DFT results

Compound; Symmetry; Functional; Result
zinc tantalum oxide (Zn₃Ta₂O₈); C2/c, monoclinic; r2SCAN meta-GGA; "density-of-states mass of conduction electrons 0.88 m₀; effective density of states in the conduction band at room temperature 2.1e+19 cm^-3; energy separation between the two lowest conduction bands 0.08 eV; mh 5.1 m₀; hole density-of-states effective mass 11 m₀; Nv at room temperature 9.5e+20 cm^-3"
PoO(SeO₃); Ima2, orthorhombic; r2SCAN meta-GGA; "density-of-states mass of conduction electrons 1.4 m₀; effective density of states in the conduction band at room temperature 4.1e+19 cm^-3; energy separation between the two lowest conduction bands 0.23 eV; mh 1.9 m₀; hole density-of-states effective mass 5.4 m₀; Nv at room temperature 3.2e+20 cm^-3"
InIBr; C2, monoclinic; r2SCAN+rVV10; "density-of-states mass of conduction electrons 6.5 m₀; effective density of states in the conduction band at room temperature 4.2e+20 cm^-3; energy separation between the two lowest conduction bands 0.95 eV; mh 0.62 m₀; hole density-of-states effective mass 0.63 m₀; Nv at room temperature 1.2e+19 cm^-3"
strontium indium phosphide (Sr₁₁InP₉); Iba2, orthorhombic; r2SCAN+rVV10; "density-of-states mass of conduction electrons 3.6 m₀; effective density of states in the conduction band at room temperature 1.7e+20 cm^-3; energy separation between the two lowest conduction bands 0.03 eV; mh 0.56 m₀; hole density-of-states effective mass 0.56 m₀; Nv at room temperature 1e+19 cm^-3"
Na3Ce2ScS6; C2/m; r2SCAN meta-GGA; "density-of-states mass of conduction electrons 0.94 m₀; effective density of states in the conduction band at room temperature 2.3e+19 cm^-3; gap to the next-higher conduction band in the same spin channel 0.19 eV; opposite-spin CB edge relative to the overall CB minimum 0.11 eV; mh 40 m₀; hole density-of-states effective mass 14 m₀"
beryllium vanadium oxide (Be₂V₂O₇); C2/c, monoclinic; r2SCAN meta-GGA; "density-of-states mass of conduction electrons 11 m₀; effective density of states in the conduction band at room temperature 8.8e+20 cm^-3; energy separation between the two lowest conduction bands 0.00 eV; mh 3.2 m₀; hole density-of-states effective mass 5.4 m₀; Nv at room temperature 3.2e+20 cm^-3"
barium iron selenide (Ba₄Fe₃Se₁₀); P2₁/c, monoclinic; r2SCAN+rVV10; "density-of-states mass of conduction electrons 5.3 m₀; effective density of states in the conduction band at room temperature 3.1e+20 cm^-3; gap to the next-higher conduction band in the same spin channel 0.00 eV; mh 0.92 m₀; hole density-of-states effective mass 2.0 m₀; Nv at room temperature 6.9e+19 cm^-3"
RbTlAgCl6; C2; r2SCAN+rVV10; "density-of-states mass of conduction electrons 8.7 m₀; effective density of states in the conduction band at room temperature 6.4e+20 cm^-3; gap to the next-higher conduction band in the same spin channel 1.29 eV; mh 29 m₀; hole density-of-states effective mass 16 m₀; Nv at room temperature 1.5e+21 cm^-3"
MgZnTe2; Pmn21; r2SCAN+rVV10; "density-of-states mass of conduction electrons 0.16 m₀; effective density of states in the conduction band at room temperature 1.7e+18 cm^-3; energy separation between the two lowest conduction bands 0.37 eV; mh 0.68 m₀; hole density-of-states effective mass 1.3 m₀; Nv at room temperature 3.9e+19 cm^-3"
Cu₅PS₄Cl₂; Amm2, orthorhombic; r2SCAN meta-GGA; "density-of-states mass of conduction electrons 0.55 m₀; effective density of states in the conduction band at room temperature 1e+19 cm^-3; energy separation between the two lowest conduction bands 0.51 eV; mh 2.1 m₀; hole density-of-states effective mass 5.0 m₀; Nv at room temperature 2.8e+20 cm^-3"
CdSeO3; P21/c; r2SCAN meta-GGA; "density-of-states mass of conduction electrons 1.9 m₀; effective density of states in the conduction band at room temperature 6.5e+19 cm^-3; energy separation between the two lowest conduction bands 0.04 eV; mh 4.7 m₀; hole density-of-states effective mass 4.6 m₀; Nv at room temperature 2.5e+20 cm^-3"
CuTi3Sn2(PO4)6; P1; r2SCAN+U; "density-of-states mass of conduction electrons 6.6 m₀; effective density of states in the conduction band at room temperature 4.2e+20 cm^-3; gap to the next-higher conduction band in the same spin channel 0.94 eV; opposite-spin CB edge relative to the overall CB minimum 1.01 eV; mh 40 m₀; hole density-of-states effective mass 12 m₀"
NaLiSiAs2; C2/m; r2SCAN meta-GGA; "density-of-states mass of conduction electrons 0.25 m₀; effective density of states in the conduction band at room temperature 3.2e+18 cm^-3; energy separation between the two lowest conduction bands 0.46 eV; mh 0.62 m₀; hole density-of-states effective mass 1.9 m₀; Nv at room temperature 6.4e+19 cm^-3"
lithium palladium iridium oxide (Li₄PdIrO₆); C2, monoclinic; r2SCAN meta-GGA; "density-of-states mass of conduction electrons 7.3 m₀; effective density of states in the conduction band at room temperature 4.9e+20 cm^-3; gap to the next-higher conduction band in the same spin channel 0.68 eV; opposite-spin CB edge relative to the overall CB minimum 0.67 eV; mh 4.0 m₀; hole density-of-states effective mass 5.4 m₀"
MgCl2·12H2O; P21/c; r2SCAN+rVV10; "density-of-states mass of conduction electrons 0.54 m₀; effective density of states in the conduction band at room temperature 9.9e+18 cm^-3; energy separation between the two lowest conduction bands 0.59 eV; mh 37 m₀; hole density-of-states effective mass 17 m₀; Nv at room temperature 1.7e+21 cm^-3"
C₈H₁₂Br₄; P2₁/c, monoclinic; r2SCAN+rVV10; "density-of-states mass of conduction electrons 3.8 m₀; effective density of states in the conduction band at room temperature 1.8e+20 cm^-3; energy separation between the two lowest conduction bands 0.00 eV; mh 3.0 m₀; hole density-of-states effective mass 4.4 m₀; Nv at room temperature 2.3e+20 cm^-3"
W₃MoTe₄Se₄; P3m1, trigonal; r2SCAN+rVV10; "density-of-states mass of conduction electrons 1.3 m₀; effective density of states in the conduction band at room temperature 3.6e+19 cm^-3; energy separation between the two lowest conduction bands 0.23 eV; mh 0.83 m₀; hole density-of-states effective mass 1.3 m₀; Nv at room temperature 3.9e+19 cm^-3"
GdDyCu₂O₂Se₂; P4mm, tetragonal; r2SCAN meta-GGA; "density-of-states mass of conduction electrons 0.28 m₀; effective density of states in the conduction band at room temperature 3.8e+18 cm^-3; gap to the next-higher conduction band in the same spin channel 0.45 eV; mh 0.85 m₀; hole density-of-states effective mass 2.4 m₀; Nv at room temperature 9.2e+19 cm^-3"
LiAcNI; R3m, rhombohedral; r2SCAN+rVV10; "density-of-states mass of conduction electrons 0.30 m₀; effective density of states in the conduction band at room temperature 4.2e+18 cm^-3; energy separation between the two lowest conduction bands 2.31 eV; mh 1.4 m₀; hole density-of-states effective mass 4.5 m₀; Nv at room temperature 2.4e+20 cm^-3"
sodium scandium neptunium selenide (Na₂Sc₂NpSe₆); C2/m, monoclinic; r2SCAN+rVV10; "density-of-states mass of conduction electrons 5.2 m₀; effective density of states in the conduction band at room temperature 3e+20 cm^-3; gap to the next-higher conduction band in the same spin channel 0.01 eV; mh 5.8 m₀; hole density-of-states effective mass 6.5 m₀; Nv at room temperature 4.2e+20 cm^-3"
AlAsSe4; C2/c; r2SCAN+rVV10; "density-of-states mass of conduction electrons 0.76 m₀; effective density of states in the conduction band at room temperature 1.7e+19 cm^-3; energy separation between the two lowest conduction bands 0.90 eV; mh 2.5 m₀; hole density-of-states effective mass 3.9 m₀; Nv at room temperature 1.9e+20 cm^-3"
NaBa2Fe2N3; C2/c; r2SCAN meta-GGA; "density-of-states mass of conduction electrons 4.3 m₀; effective density of states in the conduction band at room temperature 2.3e+20 cm^-3; gap to the next-higher conduction band in the same spin channel 0.00 eV; mh 1.2 m₀; hole density-of-states effective mass 4.4 m₀; Nv at room temperature 2.3e+20 cm^-3"
manganotantalite (MnTa₂O₆); -; r2SCAN+U; "density-of-states mass of conduction electrons 5.0 m₀; effective density of states in the conduction band at room temperature 2.8e+20 cm^-3; gap to the next-higher conduction band in the same spin channel 0.00 eV; mh 21 m₀; hole density-of-states effective mass 18 m₀; Nv at room temperature 1.9e+21 cm^-3"
Y2Ag2SeS3; Cm; r2SCAN meta-GGA; "density-of-states mass of conduction electrons 0.48 m₀; effective density of states in the conduction band at room temperature 8.4e+18 cm^-3; energy separation between the two lowest conduction bands 0.25 eV; mh 0.66 m₀; hole density-of-states effective mass 0.64 m₀; Nv at room temperature 1.3e+19 cm^-3"
aluminum tin bromide (Al₂SnBr₈); C2/m, monoclinic; r2SCAN+rVV10; "density-of-states mass of conduction electrons 1.4 m₀; effective density of states in the conduction band at room temperature 4.3e+19 cm^-3; energy separation between the two lowest conduction bands 0.31 eV; mh 2.8 m₀; hole density-of-states effective mass 5.5 m₀; Nv at room temperature 3.3e+20 cm^-3"
UCl3·6H2O; P2/c; r2SCAN+rVV10; "density-of-states mass of conduction electrons 0.35 m₀; effective density of states in the conduction band at room temperature 5.3e+18 cm^-3; gap to the next-higher conduction band in the same spin channel 0.12 eV; opposite-spin CB edge relative to the overall CB minimum 0.09 eV; hole density-of-states effective mass 29 m₀; Nv at room temperature 4e+21 cm^-3"
Ba(ClO₃)₂·H₂O; C2/c, monoclinic; r2SCAN meta-GGA; "density-of-states mass of conduction electrons 6.1 m₀; effective density of states in the conduction band at room temperature 3.8e+20 cm^-3; energy separation between the two lowest conduction bands 0.00 eV; mh 6.0 m₀; hole density-of-states effective mass 12 m₀; Nv at room temperature 1.1e+21 cm^-3"
plutonium titanium oxide (Pu₂Ti₂O₇); C2/m, monoclinic; r2SCAN meta-GGA; "density-of-states mass of conduction electrons 6.4 m₀; effective density of states in the conduction band at room temperature 4.1e+20 cm^-3; gap to the next-higher conduction band in the same spin channel 0.03 eV; hole density-of-states effective mass 22 m₀; Nv at room temperature 2.5e+21 cm^-3; spacing between the uppermost valence band and the next one of like spin 0.02 eV"
Rb2CePd3S6; Fmmm; r2SCAN+rVV10; "density-of-states mass of conduction electrons 11 m₀; effective density of states in the conduction band at room temperature 9.8e+20 cm^-3; energy separation between the two lowest conduction bands 0.00 eV; mh 3.6 m₀; hole density-of-states effective mass 6.7 m₀; Nv at room temperature 4.3e+20 cm^-3"
CH₂N₅Rb; Pnma, orthorhombic; r2SCAN+rVV10; "density-of-states mass of conduction electrons 15 m₀; effective density of states in the conduction band at room temperature 1.5e+21 cm^-3; energy separation between the two lowest conduction bands 0.00 eV; mh 13 m₀; hole density-of-states effective mass 10 m₀; Nv at room temperature 8.3e+20 cm^-3"
magnesium nickel oxide (MgNi₂O₃); P3̄m1, trigonal; r2SCAN+U; "density-of-states mass of conduction electrons 6.0 m₀; effective density of states in the conduction band at room temperature 3.7e+20 cm^-3; gap to the next-higher conduction band in the same spin channel 0.26 eV; mh 2.7 m₀; hole density-of-states effective mass 4.8 m₀; Nv at room temperature 2.6e+20 cm^-3"
barium manganese chloride (BaMnCl₆); C2/c, monoclinic; r2SCAN+U+rVV10; "density-of-states mass of conduction electrons 1.1 m₀; effective density of states in the conduction band at room temperature 2.8e+19 cm^-3; gap to the next-higher conduction band in the same spin channel 0.15 eV; opposite-spin CB edge relative to the overall CB minimum 1.93 eV; mh 6.3 m₀; hole density-of-states effective mass 9.6 m₀"